PBEsol on r2SCAN geometries run on Ni2Al3 (P-3m1), ruthenium replacing aluminum, most stable of the symmetry-inequivalent sites (remark: not checked against measurements) finished: heat of solution of ruthenium (references: bulk Ru and bulk Al) = 2.07 eV
optB86b-vdW on r2SCAN geometries run on Ta2AlC (P6_3/mmc), manganese replacing carbon (remark: not checked against measurements) finished: heat of solution of manganese (references: bulk Mn, diamond-phase carbon) = 5.63 eV